First-principles data

formula  case  functional  remark  result
pristine molybdenum (110) surface  one impact of a neutral 25 eV Ne atom, perpendicular impact on a slab at 0 K, lateral offsets of 0.87 Å from an uppermost Mo and 0.84 Å from Mo lying 2.1 Å below the top, depth positive below the highest host atom  r2SCAN molecular dynamics  one trajectory, not a mean  distance from the projectile to the nearest atom at 33.5 fs 1.75 angstrom; distance from the projectile to the nearest atom at 45.8 fs 2.48 angstrom; distance from the projectile to the nearest atom at 51.4 fs 2.94 angstrom; distance from the projectile to the nearest atom at 57 fs 3.20 angstrom; distance from the projectile to the nearest atom at 68.1 fs 3.99 angstrom
surface obtained by adding 13.5 F atoms per nm² to pristine Si(100) with tilted dimers in p(2×2) order  one impact of a neutral 50 eV Ar atom, normally incident, offset 0.1 Å from the centre of the widest interatomic gap at the top, straight-line path 1.44 Å from the F 0.5 Å below the top and 0.89 Å from the Si 3.5 Å below the top, Ts = 0 K, depth positive into the host from its highest atom, negative above  r2SCAN molecular dynamics  one trajectory, not a mean  distance from the projectile to the nearest atom at 0.8 fs 3.25 angstrom; distance from the projectile to the nearest atom at 5 fs 2.89 angstrom; distance from the projectile to the nearest atom at 9.2 fs 2.65 angstrom; distance from the projectile to the nearest atom at 13.4 fs 2.14 angstrom; distance from the projectile to the nearest atom at 17.7 fs 1.78 angstrom; distance from the projectile to the nearest atom at 22.2 fs 1.75 angstrom